Calculated properties

HfB2 (hafnium diboride) in P6/mmm, H trapped at a vacancy of B, hydrogen uptake from gaseous H2 at a site bordered by 1 B, counting the cost of creating the vacancy by moving one B to its elemental phase; PBEsol on rescaled r²SCAN geometries (remark: not checked against measurements); heat of solution without zero-point correction: 2.61 eV; energy of dissolution (r2SCAN ZPVE included): 2.66 eV
amorphous In-Ga-Zn oxide (In:Ga:Zn = 1:2:1), H on metal at an O vacancy holding two H (charge 0); HSE06 on r²SCAN geometries (remark: such values missed their lab check, which had only other elements; a learned potential made the glass; some sites include a lasting rearrangement of the glass); site-averaged ²H quadrupolar coupling magnitude abs(C_Q) over 3 sites bonded to 1 In and 1 Zn: 0.070 MHz
OH- and H-passivated Si(100)-2×1 (one of each per dimer, OH lining one side of the row and H the other), C atom (bonded to 3 H and Al) of intact adsorbed AlMeCl2, θ = 0.85 nm⁻²; r²SCAN on r²SCAN+rVV10 geometries (remark: the surface is metastable, as it has a lower form); net Bader charge of the carbon atom in the ground state: -0.70 e; final-state partial charge on C from Bader analysis, including the charge of the core hole: -1.39 e; increase in the adsorbate's Bader electron population with the core hole (an overestimate of the charge transfer): 0.08
hydroxylated (0001) slab of wurtzite ZnO (bridging OH: 5.6 nm⁻²), C atom (bonded to H and 2 O, and to O of the surface) of intact adsorbed HCOOH, θ = 0.92 nm⁻²; HSE06 ΔSCF on r²SCAN+rVV10 geometries (remark: not checked against measurements; the slab has an unscreened polarization field; at best metastable, as a reacted form is lower; a bond of the surface opens); ΔE_b(C 1s) relative to the C site with bonds to H and 2 O in an isolated HCOOH molecule: -3.40 eV
rhombohedral antimony tritelluride in R-3m, point defect Ar_i; r²SCAN+rVV10; argon Bader net charge at a total defect charge of 0: -0.11 e
gaseous Hthd, name: 2,2,6,6-tetramethyl-3,5-heptanedione (enol); G0W0@ωB97X-D3(BJ)//ωB97X-D3(BJ); IE of occupied level 1, numbered from the top with degenerate levels merged: 8.9 eV; IE of occupied level 2, numbered from the top with degenerate levels merged: 9.5 eV; IE of occupied level 3, numbered from the top with degenerate levels merged: 11.9 eV; IE of occupied level 4, numbered from the top with degenerate levels merged: 12.3 eV; IE of occupied level 5, numbered from the top with degenerate levels merged: 12.8 eV; IE of occupied level 6, numbered from the top with degenerate levels merged: 13.2 eV
nitrogen substituting for oxygen near the interface of amorphous SiO2 on amorphous InGaZnO4, at a depth of 2.5 Å in amorphous InGaZnO4 from interface 1, with 1 Ga, 1 In and 1 Zn nearest neighbors; HSE06 (remark: one site in one model); total spin magnetisation in charge state +4: 1 μB; shortest bond distance from the N atom, to a neighbouring O, charge state +4: 1.282 Å; intrinsic atomic orbital (IAO) partial charge of N in charge state +4: 0.15 e; maximum Hirshfeld spin moment on a single atom (N), charge state +4: 0.56 μB
rupture of the Si–N linkage upon OH⁻ attack on SiF3–N(SiH3)2 (a molecular model of silicon nitride) in aqueous media, etchant 1 mol dm⁻³, 1 additional explicit solvent water, associative mechanism; PBE0-D3(BJ)/SMD//B3LYP-D4 (remark: this method missed its lab check; the change with temperature is unreliable; with so few waters the barrier may be far off; ωB97M-V's Si-N barriers are far below those from measured etch rates); log₁₀(k_TST/s⁻¹) per bond (80 °C, [etchant] = 1 M): -0.1
amorphous InGaZnO4 with a low mass density of 5.53 g cm⁻³, O atom (bonded to 2 Ga and 2 Zn; 3.04 Å from the defect) at interstitial H (charge +1; as a hydroxyl; nearest metals Zn at 2.4 Å, Ga at 2.7 Å, Zn at 2.8 Å, Ga at 2.8 Å and Zn at 2.9 Å); r2SCAN (remark: not checked against measurements; a learned potential made the glass; without the cell's charged background, about 0.2 eV higher per unit of positive charge; with the core hole its sign may differ); initial-state ΔBE(O 1s) vs. the O mean in the defect-free film: 0.40 eV; defect-induced initial-state shift in the O 1s binding energy of the same atom: -0.05 eV
amorphous In-Ga-Zn oxide (In:Ga:Zn = 1:3:6), Zn atom (bonded to 4 O; 3.91 Å from the defect) at interstitial H (charge -1; as H on metal; nearest metals Zn at 1.7 Å, Zn at 1.8 Å, Zn at 1.9 Å, Zn at 2.4 Å and Ga at 3.1 Å); HSE06 on r²SCAN geometries (remark: such values missed their lab check; a learned potential made the glass; usually not the lowest form at this charge; includes a lasting rearrangement of the glass); C_Q (e²qQ/h) of ⁶⁷Zn: -18.0 MHz
monoclinic ZrO2 in P21/c, Se on O's site, on the O site with 3 Zr neighbours at a mean 2.09 Å, net spin 1 μB at charge +1 and 0 μB at charge 0; r2SCAN (remark: it has rearranged away from the named sites; one charge is never the lowest (negative U); such values missed their lab check); Franck–Condon relaxation energy in charge state +1 after a vertical transition from charge state 0: 0.86 eV; mean number of phonons emitted (Huang–Rhys factor) on relaxing in charge state +1 from the charge 0 geometry: 26; effective phonon energy ħΩ in charge state +1, along the +1/0 configuration coordinate: 26 meV; Franck–Condon relaxation energy in charge state 0 after a vertical transition from charge state +1: 1.06 eV; mean number of phonons emitted (Huang–Rhys factor) on relaxing in charge state 0 from the charge +1 geometry: 30; effective phonon energy ħΩ in charge state 0, along the +1/0 configuration coordinate: 29 meV
slab model of the orthorhombic Pca21 Hf0.5Zr0.5O2 (011) surface (free-standing, 4 cation layers), P_s along c, interleaved Hf and Zr atomic layers, each surface carrying 3 H2O and the positive one donating 1 H⁺ to the negative one, counts per 37 Å² cell; r²SCAN on r²SCAN+rVV10 geometries (remark: not checked against measurements; some molecules are loosely bound and turn easily; sensitive to the arrangement of H); ΔE_vac (P+ surface minus P− surface): 0.26 eV
cubic Y2O3 in Ia-3, vacancy of Y, on the Y site with 6 O neighbours at a mean 2.28 Å, net spin 1 μB at charge 0 and 0 μB at charge -1; r2SCAN (remark: one charge is never the lowest (negative U); such values missed their lab check); full width at half maximum of the emission band at 0 K for electron capture at charge 0: 0.59 eV
Si on Al's site with added H near the interface of amorphous Al2O3 on amorphous InGaZnO4, 0.9 Å into the amorphous Al2O3 from interface 1; r2SCAN (remark: one site in one model; the passivant doesn't stay bonded at the defect; binding against interstitial H probably comes from the glass's unlike sites, not an attraction; not checked against measurements); E_b (positive if bound) vs. interstitial H 5.2 Å into amorphous Al2O3, E_F at mid-gap of amorphous InGaZnO4: 0.41 eV
GaP (gallium(III) phosphide), Si_Ga-Te_P pair, most stable geometry for each charge state; r2SCAN (remark: the pair may not be bound; not checked against measurements); trace of the relaxation volume tensor for q = +2, E_F at the VBM: 15.6 Å^3; defect relaxation volume in charge state +2 at E_F = E_CBM: 9.5 Å^3; dE_f/dε_∥ ((001) biaxial strain, tension positive, charge state +2, E_F = E_VBM): -98 meV/%; rate of change of the formation energy with uniaxial-stress tensile strain along [110], q = +2, Fermi energy at the valence band edge, lowest value over orientations: -52 meV/%; formation energy change per unit tensile strain under [110] uniaxial stress, highest value over orientations, q = +2, E_F at the valence band maximum: -45 meV/%
amorphous SiO2 with 4.1 × 10¹⁴ OH groups/cm², reaction O-H* + O-Sn(iPr)(NMe2)2* → (O)2Sn(iPr)(NMe2)* + HNMe2 (later ligand exchange; following O-H* + Sn(iPr)(NMe2)3 → O-Sn(iPr)(NMe2)2* + HNMe2; the grafted Sn is bonded to one O of the surface), lateral cell size 1.45 nm²; RPBE//r²SCAN+rVV10 (remark: not checked against measurements; may be largely strain; one patch of a glass that a learned potential made); ΔE_rxn (to separated products): -0.08 eV; reaction energy to the bound products, pre-desorption: 0.23 eV; desorption energy E_des of the gaseous product: -0.31 eV